P63/mmc BN(0001) on Pnma ScAlO3(110) | r2SCAN+rVV10 with HSE06 band edges | valence band offset of BN with respect to ScAlO3: 0.277 eV | conduction band offset of BN with respect to ScAlO3: -0.742 eV
Fm-3m MgO(100) on I-43m Ca4Al6O13(100), fit 2 | r2SCAN+rVV10 with HSE06 band edges | valence band offset of MgO with respect to Ca4Al6O13: 1.07 eV | conduction band offset of MgO with respect to Ca4Al6O13: 2.17 eV
BaO(100)/Ca4Al6O13(100) | r2SCAN+rVV10 with HSE06 band edges | valence band offset of BaO with respect to Ca4Al6O13: 1.69 eV | conduction band offset of BaO with respect to Ca4Al6O13: -0.684 eV
BiOCl(001)/As2Te3(001), lattice match 2 | r2SCAN+rVV10 with HSE06 band edges | valence band offset of BiOCl with respect to As2Te3: -3.23 eV | conduction band offset of BiOCl with respect to As2Te3: -0.537 eV
Fm-3m NaCl(100) on I-42d CuAlTe2(001) | r2SCAN+rVV10 with HSE06 band edges | valence band offset of NaCl with respect to CuAlTe2: -1.71 eV | conduction band offset of NaCl with respect to CuAlTe2: 2.87 eV
Fm-3m RbH(110) on Cm InGa3N4(010) [wurtzite (11-20)] | r2SCAN+rVV10 with HSE06 band edges | valence band offset of RbH with respect to InGa3N4: -0.949 eV | conduction band offset of RbH with respect to InGa3N4: 0.765 eV
Ba2PbO4(001)/PbS(100) | r2SCAN+rVV10 with HSE06 band edges | valence band offset of Ba2PbO4 with respect to PbS: -2.34 eV | conduction band offset of Ba2PbO4 with respect to PbS: -0.379 eV
Pnma Li3PO4(100) on Pnma LaBO3(011) | r2SCAN+rVV10 with HSE06 band edges | valence band offset of Li3PO4 with respect to LaBO3: -0.420 eV | conduction band offset of Li3PO4 with respect to LaBO3: 0.811 eV
LaSeF(0001)/WS2(0001) | r2SCAN+rVV10 with HSE06 band edges | valence band offset of LaSeF with respect to WS2: 0.965 eV | conduction band offset of LaSeF with respect to WS2: 1.91 eV
K2PtS2(011)/Nd2S3(100) | r2SCAN+rVV10 with HSE06 band edges (remark: 4f levels left out) | valence band offset of K2PtS2 with respect to Nd2S3: 1.08 eV | conduction band offset of K2PtS2 with respect to Nd2S3: 2.05 eV
TiO2(101) (I41/amd)/Cs2SnCl6(110) | r2SCAN+rVV10 with HSE06 band edges | valence band offset of TiO2 with respect to Cs2SnCl6: 0.0896 eV | conduction band offset of TiO2 with respect to Cs2SnCl6: -0.237 eV
KF(100)/Ba3SiO5(001) | r2SCAN+rVV10 with HSE06 band edges | valence band offset of KF with respect to Ba3SiO5: -4.04 eV | conduction band offset of KF with respect to Ba3SiO5: -0.579 eV